DFT results

Sr8As5Cl (space group #82) by r²SCAN + SOC => Δ_SO 0.21 eV, SOC-induced valence-band spin splitting 0.00 meV, SOC-induced conduction-band spin splitting 0.00 meV
La3Te2S (space group #12) by r²SCAN+rVV10 => normalized first moment of the occupied Te 5p projected density of states about E_F -3.82 eV, number of electrons in occupied 3p states per S atom 4.5, normalized first moment of the occupied S 3p projected density of states about E_F -4.76 eV
Ta5W4Cu (space group P4/mmm) by r2SCAN meta-GGA => number of electrons in occupied 5d states per Ta atom 4.0, normalized first moment of the occupied Ta 5d projected density of states about E_F -2.25 eV, number of electrons in occupied 5d states per W atom 5.0, normalized first moment of the occupied W 5d projected density of states about E_F -2.13 eV, number of electrons in occupied 3d states per Cu atom 9.6, normalized first moment of the occupied Cu 3d projected density of states about E_F -3.48 eV
Sn2TeBr2 (space group #166) by r²SCAN+rVV10 => average Bader volume per Sn atom 24.8 Å³, average Bader volume per Te atom 38.3 Å³, average Bader volume per Br atom 38.4 Å³
Mg2GeO4 (space group Pnma) by GW (G0W0@r²SCAN) => computed band gap 6.8 eV [lab value: Mg2GeO4 (spinel, Fd-3m): optical gap 5.1 eV (film, spectroscopic ellipsometry)]
MgFe6Al6 (space group #71) by r2SCAN meta-GGA => average volume per atom 14 Å³/atom
AuIn2PuO8 (space group #12) by HSE06 hybrid DFT => computed band gap 2.0 eV
KCdPaCl6 (space group #163) by r²SCAN+rVV10 => shortest Pa–Cl bond length 2.66 angstrom, shortest Cd–Cl bond length 2.91 angstrom, shortest K–Cl bond length 3.09 angstrom
HfTi3Pd2 (space group P4mm) by r2SCAN meta-GGA => ⟨q_Bader⟩(Hf) 0.46 e, ⟨q_Bader⟩(Ti) 0.88 e, ⟨q_Bader⟩(Pd) -1.48 e
Sr2Pt4As2P (space group #119) by r2SCAN meta-GGA => shear modulus μ 25.7 GPa, E 71.9 GPa, Poisson's ratio (μ) 0.40, ρ 10.5 g/cm3, B 116 GPa, universal anisotropy index A^U 8.2
Sc7Al3 (space group #71) by r2SCAN meta-GGA => shortest Sc–Al bond length 2.80 angstrom, closest Sc–Sc contact distance 3.06 angstrom
CsRb2Te2 (space group #63) by r²SCAN+rVV10 => computed E_g (with SOC) 0.00 eV
Ru2Ir3 (space group #15) by r2SCAN meta-GGA => ħω_p (intraband, unscreened) 7.62 eV, smallest eigenvalue of the unscreened plasma frequency tensor 7.52 eV, solar absorptance of an opaque sample 28 %, VLT (10 nm film) 8 %, spectral width of the indefinite-permittivity range 0.00 eV, mean ε2 over 800–2500 nm (interband only, no Drude term) 45
Pd7AgTe2 (space group #139) by r2SCAN meta-GGA => optical reflectivity R at 450 nm 56 %, optical reflectivity R at 550 nm 61 %, optical reflectivity R at 633 nm 58 %, optical reflectivity R at 650 nm 58 %
CuBS2 (space group #4) by r2SCAN meta-GGA => effective hole mass along a direction 23° from the a axis 1.5 m0, effective hole mass parallel to b 1.7 m0, hole effective mass at 23° from the normal to the ab plane 2.4 m0
CaAuZn4 (space group #63) by r2SCAN meta-GGA => average Bader volume per Ca atom 13.7 Å³, average Bader volume per Au atom 24.9 Å³, average Bader volume per Zn atom 17.9 Å³
Y4NiS3 (space group #13) by r2SCAN meta-GGA => number of electrons in occupied 4d states per Y atom 2.1, number of electrons in occupied 3d states per Ni atom 8.9, normalized first moment of the occupied Ni 3d projected density of states about E_F -2.02 eV, number of electrons in occupied 3p states per S atom 4.7, normalized first moment of the occupied S 3p projected density of states about E_F -4.98 eV
NiBi3Te (space group #11) by r²SCAN+rVV10 => interband contribution to ε_2 at 3 eV 20, interband contribution to ε_2 at 5 eV 6.9
Mg2IrAu (space group #225) by r2SCAN meta-GGA => average volume per atom 16 Å³/atom
Y-211 (BaY2CuO5) by r²SCAN+U => number of electrons in occupied 5p states per Ba atom 5.9, VBM-referenced center of mass of the occupied Ba 5p partial DOS -10.99 eV, number of electrons in occupied 4d states per Y atom 1.3, VBM-referenced center of mass of the occupied Y 4d partial DOS -2.61 eV, number of electrons in occupied 3d states per Cu atom 9.2, VBM-referenced center of mass of the occupied Cu 3d partial DOS -3.49 eV
K2HgReCl8 (space group #10) by r²SCAN+rVV10 shifted to the HSE06 gap => refractive index extrapolated to infinite wavelength 1.79, electronic part of the relative permittivity (ε_el) 3.22, index of refraction n for 589 nm light 1.84, birefringence Δn at long wavelengths 0.104, optical anisotropy Δn (589 nm) 0.113, Abbe number V_d 19
AgTeSe4 (space group #13) by r²SCAN+rVV10 => formation energy 0.1 eV per atom
Rb2CuICl3 (space group #41) by r²SCAN+U+rVV10 => ΔE_hull 24 meV/atom, ρ 3.62 g/cm3, E_form (SOC) -1.483 eV per atom
Ca3InN3 (space group #63) by r2SCAN meta-GGA => shear modulus μ 46.7 GPa, E 117 GPa, Poisson's ratio (μ) 0.25, ρ 3.85 g/cm3, B 77.6 GPa, universal anisotropy index A^U 0.07